Calculations on K3Co2F9 [P63/mmc] with PBE+U yield a highest spin magnetic moment among all atomic sites of 3.230 Bohr magnetons. Calculations on MgAl2CGe [P3m1] (under an applied pressure of 1.5 GPa) with PET-OMat-S (machine-learned potential) yield a volume per atom of 15.4 Å3/atom. With PET-OMAD-S (machine-learned potential), we obtain for Ge2Sb2STe4 [Cm] (remark: without LO-TO splitting) a maximum zone-center phonon frequency (no LO-TO splitting) of 264 cm^-1. With GFN1-xTB (tight binding), we obtain for In2GaAlN4 [Pm] (-1% axial strain in the [010] direction) a volume per atom of 14.9 Å3/atom. Calculations on CoFeNi2 [P4mm] with MACE-MPA-0 (machine-learned potential) yield a volume per atom of 11.2 Å3/atom. Calculations on MoReP2 [P-3m1] with LDA yield a heat of formation of -0.44 eV/atom. With r2SCAN, we obtain for Ni4SiGe3 [Pmn21] a first-shell Si bond distance (max.) of 2.410 Å. With MACE-MPA-0 (machine-learned potential), we obtain for InSc2AlSe6 [R3] a shear modulus (VRH average) of 22.94 GPa, an E_Hill of 61.10 GPa, a second-order elastic constant C11 of 94.35 GPa, a second-order elastic constant C12 of 48.67 GPa, a second-order elastic constant C13 of 42.47 GPa and a second-order elastic constant C33 of 89.89 GPa. Calculations on Cu2CdSiO4 [P-3m1] with SevenNet-0 (machine-learned potential) yield a second-order elastic constant C11 of 141.6 GPa, a second-order elastic constant C12 of 101.3 GPa, a second-order elastic constant C13 of 128.7 GPa, a second-order elastic constant C33 of 383.6 GPa and a second-order elastic constant C44 of -18.77 GPa. With PET-OMat-S+D3(BJ) (machine-learned potential), we obtain for a nanosheet of HfZrS2Se2 (isotropic in-plane strain of +1%) (remark: without LO-TO splitting) a maximum zone-center phonon frequency (no LO-TO splitting) of 301 cm^-1. With PBEsol, we obtain for CdZnTe2 [R-3m] an average DOS within approximately ±0.2 eV of the Fermi level of 0.463 states/eV per atom and an average band velocity magnitude at E_F of 5.818 10⁵ m/s. Calculations on 4H-zinc sulphide [P63mc] (biaxially strained by +1% in the (0001) plane) with LDA yield a theoretical lowest direct bandgap of 2.105 eV. Experimentally, unstrained ZnS (4H, P63mc) has a band gap of 3.85 eV. Calculations on Mg3ZnO4 [Pm-3m] (shear strain of +0.75% between the [001] and [110] directions) with WC (remark: doubtful) yield a harmonic mean of the directional hole effective masses of 0.955 m₀. With PBEsol, we obtain for Zr4Co7Ge6 [Im-3m] a volume per atom of 13.9 Å3/atom. Calculations on tin sesquioxide [P21/c] with PBEsol yield a heat of formation of -1.58 eV/atom. Calculations on a nanosheet of HfZrTiSe6 (isotropic in-plane strain of +1.2%) with PBE yield a theoretical lowest direct bandgap of 0.226 eV. Calculations on BiSbSe3 [Cm] with PBE+D3(BJ) yield a mass density of 7.038 g cm⁻³, a mean NN distance of 2.724 Å, an a of 14.65 Å, a lattice parameter b of 4.000 Å, a unit cell dimension c of 9.163 Å and a conventional-cell β of 93.99 °. Calculations on CuAlCr2Te6 [R3] with PBEsol yield an a of 6.867 Å, a unit cell dimension c of 17.36 Å, a mass density of 6.749 g cm⁻³ and a mean NN distance of 2.676 Å. With PET-OMAD-S (machine-learned potential), we obtain for La2PbS4 [I-42d] (biaxially strained by -2.4% in the (110) plane) a volume per atom of 23.1 Å3/atom. With PBE, we obtain for AgCrTe2 [R3m] (+2% biaxial strain in the (0001) plane) a strain perpendicular to the (0001) plane of -1.838 %. With PBEsol, we obtain for Cd3ZnS3Se [Pm] (+0.75% axial strain in the [010] direction) a theoretical lowest direct bandgap of 1.106 eV. With PBE, we obtain for hafnium phosphide [P63/mmc] an average DOS within approximately ±0.2 eV of the Fermi level of 0.489 states/eV per atom and an average band velocity magnitude at E_F of 5.088 10⁵ m/s. With revTPSS, we obtain for Al3AsSb2 [P3m1] (biaxially strained by -3% in the (10-10) plane) a theoretical band gap E_g of 0.44 eV. With PET-OMAD-S (machine-learned potential), we obtain for TaNb5As6 [P-6m2] (remark: without LO-TO splitting) a maximum zone-center phonon frequency (no LO-TO splitting) of 279 cm^-1.